We ran r2SCAN ΔSCF on interstitial Au in 4H-SiC in P63mc (4H polytype, charge +1, on the Si site with 4 C at 1.89 to 1.90 Å, atom: Au with 4 C at 2.05 to 2.44 Å and 1 Si at 2.27 Å, part of the defect) (remark: such values missed their lab check, which had only other elements; the frozen core may make Au's shifts too large) and found that its ΔEB(Au 4f) relative to Au_Si (q = -3) is 2.85 eV, its initial-state term of ΔEB(Au 4f) (reference: Au on the Si site, defect charge -3) is 2.62 eV and its final-state screening term in ΔEB(Au 4f) relative to Au_Si(q = -3) is 0.23 eV.